First-principles data

Task: estimate the r²SCAN result for NiPtAl3 (space group C2/m).
Answer: magnetic moment 0.00 μ_B/atom

Q: What does r2SCAN+U give for CrTiCl2F4 (space group C2/c)?
A: The magnetic moment is 0.00 μ_B/atom.

Q: What does GGA-PBE give for Fe2NiPt (space group I-4m2)?
A: The magnetic moment is 1.68 μ_B/atom.

Q: What does r²SCAN give for NaAsTe2 (space group Cc)?
A: The magnetic moment is 0.00 μ_B/atom.

Q: What does r2SCAN+rVV10 give for Ag3SbS3 (space group R3)?
A: The magnetic moment is 0.00 μ_B/atom.

Q: What does GGA-PBE give for RbLiHfF6 (space group F-43m)?
A: The magnetic moment is 0.00 μ_B/atom.

Q: What does GGA-PBEsol give for RuMo2Se4 (space group P-1)?
A: The magnetic moment is 0.00 μ_B/atom.

Q: What does r²SCAN give for Li4Ba3N (space group P6_3/m)?
A: The magnetic moment is 0.00 μ_B/atom.

Q: What does r²SCAN give for CeNi4Tl (space group F-43m) (remark: the magnetic order is undecided)?
A: The magnetic moment is 0.07 μ_B/atom.

Q: What does r2SCAN+U give for zinc-blende CoO (space group F-43m)?
A: The magnetic moment is 0.00 μ_B/atom.

Q: What does r²SCAN give for CeRu6B5 (space group P-6)?
A: The magnetic moment is 0.00 μ_B/atom.

Task: estimate the r2SCAN+D3 result for LuAl2SbTe6 (space group Pm).
Answer: magnetic moment 0.00 μ_B/atom

Task: estimate the r²SCAN result for Mg4(CN2)3(N3)2 (space group R-3m).
Answer: magnetic moment 0.00 μ_B/atom

Q: What does r2SCAN+rVV10 give for HgFe2Se4 (space group I-4)?
A: The magnetic moment is 0.00 μ_B/atom.

Q: What does r²SCAN give for IrS2 (space group Pnnm) (remark: the magnetic order is undecided)?
A: The magnetic moment is 0.00 μ_B/atom.

Q: What does HSEsol give for LuAgS2 (space group R-3m)?
A: The magnetic moment is 0.00 μ_B/atom.

Task: estimate the r²SCAN result for NbNi4As2 (space group P4_2/mnm).
Answer: magnetic moment 0.00 μ_B/atom

Task: estimate the r²SCAN result for Mn3B (space group I4/mcm).
Answer: magnetic moment 0.00 μ_B/atom

Q: What does r2SCAN+rVV10 give for KMn4AsSe3 (space group C2/m)?
A: The magnetic moment is 0.00 μ_B/atom.

Q: What does rev-vdW-DF2 give for SbNS2F6 (space group C2/m)?
A: The magnetic moment is 0.00 μ_B/atom.

Task: estimate the r2SCAN+U result for La2BeNiO5 (space group Imma).
Answer: magnetic moment 0.00 μ_B/atom

Task: estimate the r2SCAN+rVV10 result for VAsO4 (space group I4_1md).
Answer: magnetic moment 0.00 μ_B/atom

Q: What does GGA-PBE give for MnRu4Si3 (space group P4/mmm)?
A: The magnetic moment is 0.00 μ_B/atom.

Task: estimate the r²SCAN result for ThFe2Ni3 (space group P6/mmm).
Answer: magnetic moment 1.10 μ_B/atom

Task: estimate the r2SCAN+rVV10 result for LiSrVO4 (space group I-4).
Answer: magnetic moment 0.00 μ_B/atom

Q: What does HSE give for CsLuInF7 (space group Amm2)?
A: The magnetic moment is 0.00 μ_B/atom.

Task: estimate the r2SCAN+rVV10 result for Cs3As (space group P63/m).
Answer: magnetic moment 0.00 μ_B/atom

Task: estimate the GGA-PBE result for GeS2 (space group Pmc21).
Answer: magnetic moment 0.00 μ_B/atom

Task: estimate the r²SCAN result for BeSiP2 (space group P-4m2).
Answer: magnetic moment 0.00 μ_B/atom

Q: What does r2SCAN+rVV10 give for AlZr3S6 (space group P321)?
A: The magnetic moment is 0.00 μ_B/atom.

Task: estimate the r2SCAN+U result for Cs3Fe4O8 (space group P-4).
Answer: magnetic moment 0.07 μ_B/atom

Task: estimate the HSEsol result for NaAcS2 (space group R-3m).
Answer: magnetic moment 0.00 μ_B/atom